DFT results

DFT-LDA run on CoNiB2 in Amm2, (010) surface, 8.8 Å film finished: work function = 5.12 eV
PBE+D3(BJ) run on AgAl in R-3m, rhombohedral, (11-20) facet, 5.8 Å thin film finished: work function = 4.00 eV